First-principles data

hydroxylated (-111) surface of monoclinic HfO₂ with 2.3 terminal and 2.3 bridging OH groups per nm², Hf atom (in C5H6HfO; bonded to O and 5 C, and to 3 O of the surface) of the adsorbed product of the step (O)2Hf(C5H5)(NMe2)* + H2O → (O)2Hf(C5H5)(OH)* + HNMe2 (earlier: HfCp(NMe2)3 binds at O-H and loses NMe2 as HNMe2, then the grafted group loses NMe2 as HNMe2 to another O-H), coverage 0.76 per nm²; HSE06 ΔSCF on r²SCAN+rVV10 geometries (remark: its lab check passed, but had no case like this; the product may have lower forms; less sure for a transition metal in a compound); hafnium 4f7/2 core-electron binding energy shift (ΔCEBE) from the same level in the substrate -0.20 eV
MeOH adsorbed on amorphous SiO2 with 4.1 F per nm², coverage 0.69 per nm², intact; rev-vdW-DF2//r²SCAN+rVV10 (remark: not checked against measurements; one small patch, and a learned potential made the glass; the surface is metastable, as it has a lower form); adsorption energy, negative when adsorption is favourable -0.38 eV
low-density a-InGaZnO₄ (ρ = 5.53 g/cm³), Ga atom (bonded to 4 O; 3.91 Å from the defect) at an O vacancy holding one H (charge +1; as H on metal; the missing O was bonded to 2 In, 1 Ga and 1 Zn; nearest metals Ga at 1.8 Å, In at 2.2 Å, In at 2.6 Å, Zn at 3.6 Å and Zn at 3.7 Å); r2SCAN (remark: such values missed their lab check; a learned potential made the glass; includes a lasting rearrangement of the glass); quadrupole interaction constant C_Q of the ⁷¹Ga nucleus 23.4 MHz; η (EFG) 0.76
gas-phase ion-pair formation e⁻ + SiHMe(OEt)2 → SiHMe(OEt)⁺ + OEt⁻ + e⁻; CCSD(T)//ωB97X-D3(BJ) (remark: not checked against measurements); thermochemical threshold Eth(0 K) 9.88 eV
β-Si3N4(0001) with 6.0 OH and 6.0 NH per nm², carrying the product of O-H* + Ru(EtCp)2 → O-Ru(EtCp)* + EtCpH, reaction Ru(EtCp)* + H2 → RuH(EtCp)* + H* (with that H on an atom that held the fragment), 1.50 nm² cell; r²SCAN+rVV10 (remark: the slab has a lower form); Bader atomic charge of the O atom taking part in the reaction, at the transition state -1.45 e; Bader atomic charge of the Ru atom taking part in the reaction, at the transition state 0.65 e
Si(001)-(2×1) surface terminated with hydrogen except at the reaction site, band of the scissor of GeH2 bonded to two Si (one mode per cell) at the reacting site before the step Cl* + H* → HCl(g) (with both atoms from the first of two neighbouring top atoms that aren't dimerised (SiH-Cl and GeH-H); each site atom also has an outer H), 2.4 nm² cell; rev-vdW-DF2 (remark: not checked against measurements); integrated IR absorption intensity per cell, polarised along the surface normal 14 km/mol
4H-SiC (P63mc), B on C's site next to interstitial C, 4H polytype, charge 0, spin 1/2, on the quasi-cubic site of C, about Cs symmetry, nucleus: C with 4 Si at 1.85 to 1.89 Å, 2.8 Å from the atom with the most spin, mean of 2 alike; DD-PBE0 on HSE06 geometries (remark: this charge is never the stable one); carbon-13 contact hyperfine coupling 18.1 MHz; ¹³C anisotropic hyperfine parameter b (A∥ = a + 2b) 1.75 MHz; local spin population from Voronoi analysis 0.019 electrons
Cu-doped Σ3 (112)[1-10] symmetric tilt grain boundary of fcc Ir, substituting for Ir, 2.76 solute atoms per nm²; PBEsol+SOC + Landauer transport (remark: the same calculation in r2SCAN missed its lab check on pure metals' clean boundaries; may not be converged); segregation-induced change in GB specific resistance 0.172 fΩ m²; resistance–area product (RA) 0.774 fΩ m²; average probability of electron reflection 59.5 %; areal Landauer conductance 0.7690 ×10¹⁵ S/m²
gas-phase reaction ZnH(NEt2) → ZnH(NHEt) + C2H4; PBE0-D3(BJ) (remark: not checked against measurements); HTS − H_reactants at 298 K, single step 262.9 kJ mol⁻¹; ΔS‡ (298 K, 1 bar), one step 8 J/(mol K)
clean (0001) surface of ruthenium, bis(2,4-dimethylpentadienyl)ruthenium adsorbed on a full inhibitor layer of aniline (bound by aniline → C6H6N* + ½ H2; 1.9 per nm²), less one molecule per cell,, 1.57 nm² cell; transition-state theory on rev-vdW-DF2//r²SCAN+rVV10 (remark: not checked against measurements; with estimated vibrations); Arrhenius desorption activation energy of the intact molecule at 250 °C 2.30 eV; base-10 logarithm of the rate constant for desorption of the intact molecule in s⁻¹ at 150 °C -7.7; base-10 logarithm of the rate constant for desorption of the intact molecule in s⁻¹ at 250 °C -2.5; base-10 logarithm of the rate constant for desorption of the intact molecule in s⁻¹ at 350 °C 1.1
self-trapped holes (a peroxide at charge +2) in amorphous In-Ga-Zn oxide (In:Ga:Zn = 1:3:6), on atoms within a few Å of an O site at the top of the valence band, originally bonded to Zn at 1.83 Å, Zn at 1.84 Å, Zn at 1.89 Å; HSE06 (relaxed in HSE06) (remark: a learned potential made the glass; not checked against measurements, and a related check on crystals missed; one site in one model); effective two-electron correlation energy (U_eff) -0.36 eV
ZrO₂ glass, reaction Zr-O + H2 → Zr-H + H-O of one molecule with one Zr-O bond, at one 2.12 Å bond picked as typical, with the attacked Zr bonded to 7 O, and the leaving O to 3 Zr at angles of 107° and 108° to the bond; transition-state theory on r²SCAN+rVV10 (remark: not checked against measurements; a learned potential made the glass; other bonds change too; the search is unsure in glasses with a metal; the attacked bond doesn't fully break; no tunnelling or back reaction); intrinsic rate constant at 400 °C with the molecule in place at the bond (log10 of the value in s⁻¹) 5.0; log10(r/s⁻¹) for the per-bond rate r at 400 °C and an equilibrium gas pressure of 1 bar -11.6; intrinsic rate constant at 900 °C with the molecule in place at the bond (log10 of the value in s⁻¹) 8.2; log10(r/s⁻¹) for the per-bond rate r at 900 °C and an equilibrium gas pressure of 1 bar -4.0